Task: estimate the DFT-PBEsol result for Pb2Zn2SeSTe2 (space group Pm, #6).
Answer: average volume per atom 28 A^3/atom

Q: What does DFT-PBEsol give for Pb6SnTe7 (space group R-3m, #166) (remark: doubtful)?
A: The reciprocal of the direction-averaged inverse hole effective mass is 0.095 m0.

Task: estimate the vdW-DF-cx result for KSiO2H (space group Cmcm, #63) (in the KCO2H lattice).
Answer: calculated minimum vertical band gap 1.914 eV

Task: estimate the optB88-vdW result for chalcopyrite AgGaS2 (-3% (001) biaxial strain).
Answer: ΔE vs. the undeformed cell 7.148 meV per atom and average in-plane stress (tensile positive) -1.756 GPa

Task: estimate the DFT-PBEsol result for Cu2ZnPbSe4 (space group I-42m, #121).
Answer: average volume per atom 23 A^3/atom

Q: What does LAK give for A15 Nb3Te?
A: The average volume per atom is 19 A^3/atom.

Task: estimate the MACE-MPA-0 (machine-learned potential) result for Ni6In5Sn (space group R32, #155).
Answer: E_f -0.1 eV per atom

Task: estimate the N12-SX result for PbAg2Se2 (space group P-3m1, #164).
Answer: calculated Eg 0.9 eV

Q: What does vdW-DF2 give for TiZn2Ga (space group P4/mmm)?
A: The electronic density of states near the Fermi level (within about 0.2 eV) is 0.444 states/eV per atom, the mean magnitude of the group velocity on the Fermi surface is 4.566 10⁵ m/s, the isotropic shear modulus μ (Hill approximation) is 47.64 GPa, the Young's modulus (Voigt–Reuss–Hill average) is 118.7 GPa, the elastic constant C11 is 135.3 GPa and the elastic constant C12 is 59.93 GPa.

Q: What does DFT-PBEsol give for chalcopyrite AgInS2 (space group I-42d) (remark: without LO-TO splitting)?
A: The highest optical phonon frequency at Γ is 312 cm^-1.

Task: estimate the hybrid DFT (HSE06) result for CuAgZnSiSe4 (space group I-4).
Answer: E_f -0.5 eV per atom

Q: What does TASK give for BaLuO6I (space group P312, #149)?
A: The electron band mass is 0.88 m0.

Q: What does r2SCAN+D4 give for BaAgI3 (space group C2/m, #12)?
A: The reciprocal of the direction-averaged inverse hole effective mass is 0.683 m0.

Task: estimate the r2SCAN+D3(BJ)-ATM result for Ca2MgN2 (space group C2/m, #12) (+1% (001) biaxial strain).
Answer: ΔE vs. the undeformed cell 1.705 meV per atom and average in-plane stress (tensile positive) 1.577 GPa

Task: estimate the r2SCAN+SOC result for LaYTl2Te2S2 (space group P2/m) (remark: doubtful: the cell and its end members may not have kept one structure).
Answer: formation energy referenced to the P2/m phases of LaYTl2S4 and LaYTl2Te4 76.91 meV per atom

Q: What does hybrid DFT (HSE06) give for SrMgZnGa2 (space group I-4m2, #119) (+0.75% (110) biaxial strain)?
A: The electronic density of states near the Fermi level (within about 0.2 eV) is 0.397 states/eV per atom, the ΔE vs. the undeformed cell is 0.851 meV per atom and the average in-plane stress (tensile positive) is 0.695 GPa.